Simulation summary

formula & case & method & remark & result \\
\hline
OH-terminated amorphous HfO2 (6.7 OH nm⁻²) & reaction O-[C3H7Cl2Si]* + HfCl4 → O-HfCl3* + [C3H7Cl2Si]Cl* at a full inhibitor layer of trichloro(propyl)silane (bound by Si(nPr)Cl3 + H* → SiC3H7Cl2* + HCl; 2.5 per nm²), less one molecule per cell,, 1.19 nm² cell & ωB97M-V//r2SCAN+rVV10 & not checked against measurements; one patch of a glass that a learned potential made & reaction energy to the adsorbed products, relative to the separated reactants -0.65 eV \\
OH-terminated amorphous SiO2 (4.1 OH nm⁻²) & reaction O-H* + MoCl5 → O-MoCl4* + HCl at a full inhibitor layer of benzoic acid (bound by PhCOOH + OH* → C7H5O2* + H2O; 3.4 per nm²), less one molecule per cell,, 1.45 nm² cell, gas at 10 Pa & transition-state theory on r2SCAN+rVV10 & not checked against measurements; one patch of a glass that a learned potential made; the slab has a lower form; with estimated vibrations & Arrhenius Ea of the reaction from the adsorbed state at 400 °C 1.67 eV; base-10 logarithm of the Arrhenius A factor for reaction from the adsorbed precursor state in s⁻¹ at 400 °C 13.2; log10 of the first-order rate constant for reaction of the adsorbed species, in s⁻¹, at 400 °C 0.7; lg(k_rev/s⁻¹), T = 400 °C 8.0; log10 γ (γ = reaction probability per collision) at 400 °C -8.1 \\